DFT results

## NbMoAs4 (space group P2/c, monoclinic), SL with (m, n) = (2, 2)
PBEsol+DMFT results
largest lasting moment of a d shell in the paramagnet: 0.120 μB
largest instantaneous moment of a d shell: 1.755 μB
mass enhancement of the quasiparticles: 1.101

## CoNi3Se2S2 (space group P-42m, tetragonal), SL with (m, n) = (2, 2)
PBEsol+DMFT results
largest lasting moment of a d shell in the paramagnet: 0.494 μB
largest instantaneous moment of a d shell: 1.576 μB
mass enhancement of the quasiparticles: 1.450